DFT results

According to hybrid DFT (HSE06), the (010) face of YHOS (space group P21/m) (film 9.7 angstroms in thickness) has an ionization potential of 5.55 eV.
At the PBEsol+D3 level, the (100) face of InAl2As3 (space group Pmn21) (film 12.3 angstroms in thickness) shows an ionization potential of 5.15 eV.
At the rVV10 level, the (010) surface of HgSbTeI (space group Cm) (6.4 Å film) shows an ionization potential of 5.07 eV.
According to HISS, the (001) face of pyroxene-type BiGaO3 (film 14.9 angstroms in thickness) has an ionization potential of 5.87 eV.
At the DFT-PBEsol level, the (010) face of SrAu2SnS4 (space group I222) (film 7.6 angstroms in thickness) shows an ionization potential of 5.67 eV.
According to rVV10, a 2D sheet of TlCrO2Cl2 (space group Pmm2) (thickness 1 layer) (remark: doubtful) has an ionization potential of 6.31 eV.
According to r²SCAN+rVV10, the (11-20) face of KZnP (space group P-6m2) (film 10.1 angstroms in thickness) has an ionization potential of 3.76 eV.
According to DFT (LDA), the (11-20) face of CaZnPH (space group R-3m) (film 9.9 angstroms in thickness) has an ionization potential of 3.86 eV.
At the DFT-PBEsol level, the (100) face of K2HOBr (space group P21/m) (film 6.3 angstroms in thickness) shows an ionization potential of 4.47 eV.
At the DFT-PBEsol level, the (001) face of Sr3SeTe2 (space group Immm) (film 6.9 angstroms in thickness) shows an ionization potential of 3.96 eV.
At the HISS level, the (11-20) face of Zr2N2Te (space group P63/mmc) (film 5.5 angstroms in thickness) shows an ionization potential of 6.33 eV.
At the optB88-vdW level, the (110) surface of TlAuI6 (space group C2/m) (12.9 Å film) shows an ionization potential of 6.21 eV.